Calculated properties

[r2SCAN+rVV10] amorphous SiO2 slab carrying 4.1 F atoms per nm² of surface, etch step (*O)SiF3 + CHF3(g) → *OCHF2 + SiF4(g) (CHF3 breaking the last Si-O back bond; once the site has reacted with 1 HF), initial d(Si-F) = 1.56, 1.57, 1.57 Å and d(Si-O) = 1.61 Å at the reacting Si, 1.61 Å bond broken, cell area 1.45 nm² (remark: this method missed its lab check on barriers; one patch of a glass that a learned potential made; one site of one small amorphous model; the surface is metastable, as it has a lower form): activation barrier (from the adsorbed state) = 2.42 eV, transition-state energy (relative to the separated reactants) = 2.11 eV, reverse barrier (from the adsorbed products) = 2.42 eV, overall barrier (largest rise from any state to a later one, desorption included) = 2.42 eV
[HSE06-D3(BJ)//r2SCAN+rVV10 with a ωB97M-V cluster correction] otherwise H-covered Si(001)-2×1, reaction SiH3CH3(g) → SiH2CH3* + H* (dissociative adsorption) at the two atoms of one dimer (bare Si and bare Si), 2.36 nm² cell (remark: r2SCAN+rVV10 missed its lab check on barriers): activation barrier (from the adsorbed state) = 0.33 eV, transition-state energy (relative to the separated reactants) = -0.20 eV, reverse barrier = 2.26 eV
[rev-vdW-DF2//r2SCAN+rVV10] unpassivated, adsorbate-free p(2x2) Ge(100) with asymmetric surface dimers, reaction SiHCl3 → SiHCl2* + Cl*, in-plane cell area 1.28 nm² (remark: r2SCAN+rVV10 missed its lab check on barriers; a lower path may exist): activation barrier (from the adsorbed state) = 0.42 eV, transition-state energy (relative to the separated reactants) = 0.02 eV
[r2SCAN+rVV10] a-Si3N4 with 4.3 NH2/nm² and 4.3 NH/nm², reaction N-H* + BuCCH → N-(BuCCH·H)* (BuCCH = 1-hexyne), in-plane cell area 1.16 nm² (remark: this method missed its lab check on barriers; its edge-sharing tetrahedra may be unusually reactive; one patch of a glass that a learned potential made; the slab has a lower form): activation barrier (from the adsorbed state) = 1.77 eV, transition-state energy (relative to the separated reactants) = 0.98 eV
[ωB97M-V//r2SCAN+rVV10] Si0.5Ge0.5(100)-(2×1):H surface (one H per dimer atom), reaction Si-H* + Zr(NMe2)4 → Si-Zr(NMe2)3* + HNMe2 (ligand exchange on a hydrogen-ended surface), in-plane supercell area 1.22 nm² (remark: not checked against measurements; a lower path may exist; one random arrangement of the alloy): activation barrier (from the adsorbed state) = 0.76 eV, transition-state energy (relative to the separated reactants) = -0.06 eV, reverse barrier (from the adsorbed products) = 0.62 eV, overall barrier (largest rise from any state to a later one, desorption included) = 0.76 eV
[r2SCAN+rVV10] 4H-SiC (0001) surface with all dangling bonds capped by H, reaction NH3(g) + H* → NH2* + H2(g) (exchange with a surface group; the two bonds swap partners) at a surface Si atom, in-plane supercell area 0.98 nm² (remark: not checked against measurements): activation barrier (from the adsorbed state) = 1.40 eV, transition-state energy (relative to the separated reactants) = 1.30 eV, reverse barrier (from the adsorbed products) = 1.87 eV, overall barrier (largest rise from any state to a later one, desorption included) = 1.40 eV
[rev-vdW-DF2//r2SCAN+rVV10] m-HfO2(-111) surface with mixed hydroxylation, 2.3 bridging and 2.3 terminal OH per nm², reaction O-H* + Si(OEt)4 → O-Si(OEt)3* + EtOH (first ligand exchange), in-plane supercell area 1.31 nm² (remark: r2SCAN+rVV10 missed its lab check on barriers): activation barrier (from the adsorbed state) = 0.56 eV, transition-state energy (relative to the separated reactants) = -1.49 eV, reverse barrier (from the adsorbed products) = 0.62 eV, overall barrier (largest rise from any state to a later one, desorption included) = 0.77 eV
[rev-vdW-DF2//r2SCAN+rVV10] bare TiN(100), reaction [C5HF6O2]* + Ru(tmm)(CO)3 → [C5HF6O2]Ru(tmm)(CO)2* + CO (Ru(tmm)(CO)3 = tricarbonyl(trimethylenemethane)ruthenium) at a full inhibitor layer of hexafluoroacetylacetone (enol) (bound by Hhfac → C5HO2F6* + ½ H2; 2.8 per nm²), 1.78 nm² cell (remark: not checked against measurements; from a constrained structure, not a true saddle; its electronic state is in doubt): activation barrier (from the adsorbed state) = 6.15 eV